Calculated properties

With r2SCAN with half a core hole, we obtain for an O atom (neighbours Zn at 2.04 Å (which has 4 O), In at 2.16 Å (5 O), In at 2.25 Å (5 O), In at 2.27 Å (6 O); 2.88 Å from the defect) at an O vacancy (charge 0; the missing O was bonded to 2 In and 2 Ga; nearest metals Ga at 1.5 Å, Ga at 1.9 Å, In at 2.4 Å, In at 2.5 Å and Zn at 3.5 Å) in amorphous mixed oxide of indium, gallium and zinc in the atomic proportions 4:2:3 (1 eV broadening, energy scale calibrated to ZnO's measured peak) (remark: not checked against measurements; a learned potential made the glass; it may ionize in a larger cell) a σ_peak (O K-edge absorption, 1st of 2 peaks) of 1.25 Mb and a σ_peak (O K-edge, 2nd of 2 peaks) of 0.80 Mb.

Calculations on an O atom (neighbours Ga at 1.87 Å (which has 4 O), Zn at 2.06 Å (4 O), In at 2.16 Å (6 O), In at 2.26 Å (5 O)) in amorphous mixed oxide of indium, gallium and zinc in the atomic proportions 5:1:6 (defect-free, quenched sample 2, 1 eV broadening, energy scale calibrated to ZnO's measured peak) with r2SCAN with a full core hole (remark: not checked against measurements; a learned potential made the glass) yield a σ_peak (O K-edge absorption, 1st of 3 peaks) of 0.89 Mb, a σ_peak (O K-edge, 2nd of 3 peaks) of 0.80 Mb and an absolute height of the 3rd of 3 oxygen K-edge absorption peaks of 0.92 Mb.

Calculations on an O atom (neighbours Zn at 1.92 Å (which has 4 O), Zn at 1.95 Å (4 O), In at 2.15 Å (6 O); 2.3 Å from the defect) at an O vacancy (charge +2; the missing O was bonded to 2 In, 1 Ga and 1 Zn; nearest metals In at 1.9 Å, Zn at 2.0 Å, Ga at 2.4 Å, In at 2.6 Å and Zn at 3.2 Å) in amorphous mixed oxide of indium, gallium and zinc in the atomic proportions 1:1:4 (1 eV broadening, energy scale calibrated to ZnO's measured peak) with r2SCAN with a full core hole (remark: not checked against measurements; a learned potential made the glass) yield a σ_peak (O K-edge absorption, 1st of 2 peaks) of 1.12 Mb and a σ_peak (O K-edge, 2nd of 2 peaks) of 0.51 Mb.

Calculations on an O atom (neighbours Ga at 1.86 Å (which has 5 O), Ga at 1.88 Å (4 O), Ga at 1.90 Å (5 O)) in Ga2O3 (amorphous) (defect-free, quenched sample 4, rearranged to a lower form, 1 eV broadening, energy scale calibrated to ZnO's measured peak) with r2SCAN with half a core hole (remark: not checked against measurements; a learned potential made the glass) yield a σ_peak (O K-edge absorption, 1st of 5 peaks) of 0.70 Mb, a σ_peak (O K-edge, 2nd of 5 peaks) of 1.51 Mb, an absolute height of the 3rd of 5 oxygen K-edge absorption peaks of 1.14 Mb, an O K-edge XAS peak cross-section (peak 4 of 5) of 0.77 Mb and an O K-edge XAS peak cross-section (peak 5 of 5) of 0.45 Mb.

With LAK with a full core hole on r2SCAN geometries, we obtain for an O atom (neighbours In at 2.05 Å (which has 6 O), In at 2.11 Å (6 O), In at 2.15 Å (6 O)) in amorphous mixed oxide of indium, gallium and zinc in the atomic proportions 4:1:1 (defect-free, quenched sample 4, 1 eV broadening, energy scale calibrated to ZnO's measured peak) (remark: not checked against measurements; a learned potential made the glass) a σ_peak (O K-edge absorption, 1st of 4 peaks) of 0.75 Mb, a σ_peak (O K-edge, 2nd of 4 peaks) of 0.74 Mb, an absolute height of the 3rd of 4 oxygen K-edge absorption peaks of 0.70 Mb and an O K-edge XAS peak cross-section (peak 4 of 4) of 0.39 Mb.

Calculations on an O atom (neighbours Ga at 1.84 Å (which has 4 O), Zn at 1.96 Å (4 O), In at 2.15 Å (5 O)) in low-density amorphous InGaZnO4 (5.53 g/cm³) (defect-free, quenched sample 4, 1 eV broadening, energy scale calibrated to ZnO's measured peak) with r2SCAN with a full core hole (remark: not checked against measurements; a learned potential made the glass) yield a σ_peak (O K-edge absorption, 1st of 4 peaks) of 1.13 Mb, a σ_peak (O K-edge, 2nd of 4 peaks) of 0.77 Mb, an absolute height of the 3rd of 4 oxygen K-edge absorption peaks of 0.53 Mb and an O K-edge XAS peak cross-section (peak 4 of 4) of 0.46 Mb.

Calculations on an O atom (neighbours Ga at 1.80 Å (which has 4 O), In at 2.14 Å (6 O), In at 2.15 Å (5 O)) in amorphous mixed oxide of indium, gallium and zinc in the atomic proportions 1:2:1 (defect-free, quenched sample 1, 1 eV broadening, energy scale calibrated to ZnO's measured peak) with r2SCAN with a full core hole (remark: not checked against measurements; a learned potential made the glass) yield a σ_peak (O K-edge absorption, 1st of 2 peaks) of 0.95 Mb and a σ_peak (O K-edge, 2nd of 2 peaks) of 0.84 Mb.

With LAK with a full core hole on r2SCAN geometries, we obtain for an O atom (neighbours In at 2.08 Å (which has 6 O), In at 2.10 Å (5 O), In at 2.10 Å (5 O)) in amorphous mixed oxide of indium, gallium and zinc in the atomic proportions 3:1:2 (defect-free, quenched sample 4, 1 eV broadening, energy scale calibrated to ZnO's measured peak) (remark: not checked against measurements; a learned potential made the glass) a σ_peak (O K-edge absorption, 1st of 3 peaks) of 0.73 Mb, a σ_peak (O K-edge, 2nd of 3 peaks) of 0.56 Mb and an absolute height of the 3rd of 3 oxygen K-edge absorption peaks of 0.81 Mb.

Calculations on the mean spectrum of 8 random O atoms in amorphous mixed oxide of indium, gallium and zinc in the atomic proportions 2:2:1 (defect-free, quenched sample 3, 1 eV broadening, energy scale calibrated to ZnO's measured peak) with r2SCAN with half a core hole (remark: not checked against measurements; a learned potential made the glass) yield a σ_peak (O K-edge absorption, 1st of 2 peaks) of 0.92 Mb and a σ_peak (O K-edge, 2nd of 2 peaks) of 0.88 Mb.

Calculations on an O atom (neighbours Ga at 1.83 Å (which has 4 O), Ga at 1.86 Å (4 O), Ga at 1.96 Å (5 O)) in amorphous In-Ga oxide (In:Ga = 1:1) (defect-free, quenched sample 3, 1 eV broadening, energy scale calibrated to ZnO's measured peak) with r2SCAN with half a core hole (remark: not checked against measurements; a learned potential made the glass) yield a σ_peak (O K-edge absorption, 1st of 3 peaks) of 1.49 Mb, a σ_peak (O K-edge, 2nd of 3 peaks) of 0.58 Mb and an absolute height of the 3rd of 3 oxygen K-edge absorption peaks of 0.39 Mb.

With LAK with a full core hole on r2SCAN geometries, we obtain for an O atom (neighbours Zn at 1.87 Å (which has 3 O), Zn at 2.06 Å (5 O), In at 2.09 Å (5 O), Zn at 2.13 Å (5 O); 2.45 Å from the defect) at an O vacancy (charge +2; the missing O was bonded to 1 In and 3 Zn; nearest metals Zn at 2.0 Å, Zn at 2.3 Å, In at 2.6 Å, Zn at 2.7 Å and Zn at 3.3 Å) in In-Zn-O in the amorphous phase (In:Zn at. ratio 1:3) (1 eV broadening, energy scale calibrated to ZnO's measured peak) (remark: not checked against measurements; a learned potential made the glass) a σ_peak (O K-edge absorption, 1st of 4 peaks) of 0.97 Mb, a σ_peak (O K-edge, 2nd of 4 peaks) of 0.57 Mb, an absolute height of the 3rd of 4 oxygen K-edge absorption peaks of 0.63 Mb and an O K-edge XAS peak cross-section (peak 4 of 4) of 0.44 Mb.

Calculations on an O atom (neighbours Ga at 1.84 Å (which has 4 O), Zn at 2.01 Å (3 O), Zn at 2.10 Å (4 O), In at 2.21 Å (6 O); 3.74 Å from the defect) at an O vacancy (charge +2; the missing O was bonded to 3 In and 1 Zn; nearest metals In at 2.1 Å, In at 2.2 Å, Zn at 2.4 Å, In at 2.8 Å and Zn at 3.5 Å) in amorphous mixed oxide of indium, gallium and zinc in the atomic proportions 1:1:2 (1 eV broadening, energy scale calibrated to ZnO's measured peak) with r2SCAN with half a core hole (remark: not checked against measurements; a learned potential made the glass; includes a lasting rearrangement of the glass) yield a σ_peak (O K-edge absorption, 1st of 3 peaks) of 1.05 Mb, a σ_peak (O K-edge, 2nd of 3 peaks) of 1.16 Mb and an absolute height of the 3rd of 3 oxygen K-edge absorption peaks of 0.50 Mb.

Calculations on an O atom (neighbours In at 2.12 Å (which has 6 O), In at 2.12 Å (5 O), In at 2.19 Å (5 O)) in In2O3 (amorphous) (defect-free, quenched sample 1, 1 eV broadening, energy scale calibrated to ZnO's measured peak) with r2SCAN with half a core hole (remark: not checked against measurements; a learned potential made the glass) yield a σ_peak (O K-edge absorption, 1st of 2 peaks) of 1.30 Mb and a σ_peak (O K-edge, 2nd of 2 peaks) of 0.95 Mb.

With LAK with a full core hole on r2SCAN geometries, we obtain for an O atom (neighbours Zn at 1.94 Å (which has 4 O), In at 2.07 Å (6 O), In at 2.14 Å (5 O)) in amorphous mixed oxide of indium, gallium and zinc in the atomic proportions 3:1:1 (defect-free, quenched sample 1, 1 eV broadening, energy scale calibrated to ZnO's measured peak) (remark: not checked against measurements; a learned potential made the glass) a σ_peak (O K-edge absorption, 1st of 3 peaks) of 1.07 Mb, a σ_peak (O K-edge, 2nd of 3 peaks) of 0.64 Mb and an absolute height of the 3rd of 3 oxygen K-edge absorption peaks of 0.51 Mb.

With LAK with a full core hole on r2SCAN geometries, we obtain for an O atom (neighbours Ga at 1.84 Å (which has 4 O), Zn at 1.94 Å (4 O), In at 2.08 Å (5 O); 3.46 Å from the defect) at an O vacancy (charge +2; the missing O was bonded to 3 In and 1 Zn; nearest metals Zn at 2.1 Å, In at 2.5 Å, In at 2.8 Å, In at 2.9 Å and Zn at 3.2 Å) in amorphous mixed oxide of indium, gallium and zinc in the atomic proportions 5:1:3 (1 eV broadening, energy scale calibrated to ZnO's measured peak) (remark: not checked against measurements; a learned potential made the glass; includes a lasting rearrangement of the glass) a σ_peak (O K-edge absorption, 1st of 2 peaks) of 1.14 Mb and a σ_peak (O K-edge, 2nd of 2 peaks) of 0.37 Mb.

With r2SCAN with half a core hole, we obtain for an O atom (neighbours Ga at 1.90 Å (which has 4 O), Ga at 2.04 Å (5 O), Zn at 2.05 Å (4 O); 2.38 Å from the defect) at an O vacancy (charge +2; the missing O was bonded to 2 In, 1 Ga and 1 Zn; nearest metals In at 2.1 Å, Ga at 2.2 Å, Zn at 2.5 Å, Zn at 3.6 Å and In at 3.6 Å) in amorphous mixed oxide of indium, gallium and zinc in the atomic proportions 1:3:2 (1 eV broadening, energy scale calibrated to ZnO's measured peak) (remark: not checked against measurements; a learned potential made the glass) a σ_peak (O K-edge absorption, 1st of 3 peaks) of 0.97 Mb, a σ_peak (O K-edge, 2nd of 3 peaks) of 1.18 Mb and an absolute height of the 3rd of 3 oxygen K-edge absorption peaks of 0.87 Mb.

Calculations on an O atom (neighbours Ga at 1.84 Å (which has 4 O), Zn at 2.19 Å (4 O), In at 2.26 Å (5 O), In at 2.35 Å (5 O); 2.91 Å from the defect) at an O vacancy (charge 0; the missing O was bonded to 2 In, 1 Ga and 1 Zn; nearest metals Ga at 1.7 Å, In at 2.0 Å, In at 2.2 Å, Zn at 2.2 Å and Zn at 3.1 Å) in amorphous In-Ga-Zn oxide (In:Ga:Zn = 2:1:1) (1 eV broadening, energy scale calibrated to ZnO's measured peak) with LAK with a full core hole on r2SCAN geometries (remark: not checked against measurements; a learned potential made the glass; it may ionize in a larger cell) yield a σ_peak (O K-edge absorption, 1st of 3 peaks) of 0.87 Mb, a σ_peak (O K-edge, 2nd of 3 peaks) of 1.09 Mb and an absolute height of the 3rd of 3 oxygen K-edge absorption peaks of 0.69 Mb.

Calculations on an O atom (neighbours Zn at 2.07 Å (which has 4 O), In at 2.13 Å (5 O), In at 2.14 Å (5 O), In at 2.14 Å (5 O); 2.26 Å from the defect) at an O vacancy (charge +2; the missing O was bonded to 4 In; nearest metals In at 2.3 Å, In at 2.3 Å, In at 2.3 Å, In at 2.5 Å and In at 3.3 Å) in In-Zn-O in the amorphous phase (In:Zn at. ratio 1:1) (1 eV broadening, energy scale calibrated to ZnO's measured peak) with r2SCAN with half a core hole (remark: not checked against measurements; a learned potential made the glass; the structure isn't a minimum in HSE06; includes a lasting rearrangement of the glass) yield a σ_peak (O K-edge absorption, 1st of 2 peaks) of 1.18 Mb and a σ_peak (O K-edge, 2nd of 2 peaks) of 0.86 Mb.

With LAK with a full core hole on r2SCAN geometries, we obtain for an O atom (neighbours In at 2.06 Å (which has 5 O), In at 2.08 Å (6 O), In at 2.13 Å (5 O)) in amorphous mixed oxide of indium, gallium and zinc in the atomic proportions 10:1:1 (defect-free, quenched sample 1, 1 eV broadening, energy scale calibrated to ZnO's measured peak) (remark: not checked against measurements; a learned potential made the glass) a σ_peak (O K-edge absorption, 1st of 3 peaks) of 1.13 Mb, a σ_peak (O K-edge, 2nd of 3 peaks) of 0.70 Mb and an absolute height of the 3rd of 3 oxygen K-edge absorption peaks of 0.49 Mb.